First-principles data

TaLiSe₃ (R3̄c) by revTPSS (remark: doubtful: it includes the strain energy of another functional's geometry) → formation energy per atom -0.73 eV/atom
cubic LiI, at 1 GPa by DFT (r2SCAN) → unit cell dimension a 5.914 Å, density 4.298 g/cm³, mean nearest-neighbour distance 2.957 Å, shortest I–neighbor distance in the first coordination shell 2.957 Å, distance from iodine to the furthest atom in its first coordination sphere 2.957 Å, volume change -3.976 % [experiment: LiI (cubic, Fm-3m) at ambient pressure: density = 4.08 g/cm³; LiI (rock salt, Fm-3m) at ambient pressure: a = 6 Å (X-ray diffraction)]
VNbTa₂O₁₀ (Pm), (100) in-plane biaxial strain of +2%, no out-of-plane cell relaxation by PET-OMat-S (machine-learned potential) → elastic strain energy 14.94 meV per atom, avg. in-plane stress (+ = tension) 8.283 GPa
Ti2SiN (R-3m), +0.75% biaxial strain in the (11-20) plane by DFT (r2SCAN) → mean atomic volume 12.7 Å³ per atom
NbW3S8 (Pmm2), -0.5% biaxial strain in the (010) plane by vdW-DF-C09 (remark: doubtful) → near-Fermi-level density of states (DOS, window half-width ≈ 0.4 eV) 0.231 states/eV per atom
Al₃Ru₂ (I4/mmm) by DFT (PBE) → unit cell dimension a 3.103 Å, c-axis length 14.34 Å, density 6.807 g/cm³, mean nearest-neighbour distance 2.558 Å
TiGeO₄ (Cmmm) by hybrid DFT (HSE06) → computed lowest direct bandgap 2.591 eV
Sn₂Ag₃Cu₃ (P4mm) by DFT (r2SCAN) → density 9.296 g/cm³, mean nearest-neighbour distance 2.742 Å, unit cell dimension a 3.287 Å, c-axis length 12.43 Å, average distance from the Ag site to its first coordination shell 2.862 Å